compound; space group; functional; heat of formation [eV/atom]
Zr₂TiHfN₄; No. 139; PBEsol; -1.88
KScTe2; R-3m; r2SCAN; -1.50
zircon-type YAsO₄; No. 141; r2SCAN; -2.66
Ge2Bi2Se5; R3m; rVV10; -0.30